DFT results

Crystal; Symmetry; System; Functional; γ_surf [J/m2]
Sr2Ge; Fm-3m; (331) surface; r2SCAN; 0.57